First-principles data

GaInAu2 (P2_1/m, #11) was studied in r²SCAN, where its reflectance (450 nm) equals 79 %, its reflectance (550 nm) equals 80 %, its reflectance (633 nm) equals 80 % and its reflectance (650 nm) equals 79 %.
Within r²SCAN, Zn3RuY4 (P4/mmm, #123) is found to have a reflectance (450 nm) of 44 %, a reflectance (550 nm) of 48 %, a reflectance (633 nm) of 51 % and a reflectance (650 nm) of 52 %.